DFT results

Crystal; Symmetry; Method; Remark; Formation energy [eV per atom]
LaTiAl2O6; P-3m1, no. 164; MACE-MPA-0 (machine-learned potential); -; -3.02
K2N2F; C2/m, no. 12; r²SCAN; -; -1.28
NbVNi8; Pmmm, no. 47; r²SCAN; -; -0.06
K2SrCd2Te4; C2/m, no. 12; GGA-PBEsol; -; -0.93
MgZn3S2Se2; Cmm2, no. 35; r²SCAN; -; -1.07
PtCo8; I4/mmm, no. 139; GAM; doubtful: it includes the strain energy of another functional's geometry; -0.01
B5AlN4P2; R3, no. 146; r²SCAN; -; -0.67
FeWP2; P-6m2; GGA-PBEsol; -; -0.51
Fe6Co2PtNi; P4mm; GGA-PBEsol; -; -0.02
MnFePtNi; Pmmm, no. 47; BLYP; doubtful: it includes the strain energy of another functional's geometry; -0.16
Co2WGe3; P-4m2; MACE-MPA-0 (machine-learned potential); -; -0.07
Sr2InBi5; Cmmm, no. 65; BLYP; -; -0.42
KBiSe2; P4/mbm, no. 127; r²SCAN; -; -0.60
NaAu3VTe4; P-43m, no. 215; rMS-RPBEl; -; -0.29
NbRuCoIr; F-43m, no. 216; HSE; doubtful: it includes the strain energy of another functional's geometry; -0.13
C7H5N3S6; P-1; r²SCAN+D3(BJ); -; 0.20
Ag2TiWO6; R3; DFT-LDA; doubtful: it includes the strain energy of another functional's geometry; -2.02
ordered Sn1.5Si1.5C2; Imm2, no. 44; vdW-DF2; doubtful: it includes the strain energy of another functional's geometry; 1.02
SrPdSn4; Cmcm, no. 63; PET-OMAD-S (machine-learned potential); -; -0.52
PbB2F8; P-3m1; rev-vdW-DF2; -; -2.81
VSnPtTe6; Cm; MACE-MPA-0 (machine-learned potential); -; -0.29
Nb15Ga; Pm-3m, no. 221; MACE-MPA-0 (machine-learned potential); -; -0.04
MgHg4Zn3Se8; P3m1, no. 156; HSE; -; -0.63
C12H10Cl2ZnN2O4; P-1, no. 2; r²SCAN+rVV10; doubtful: it includes the strain energy of another functional's geometry; -0.46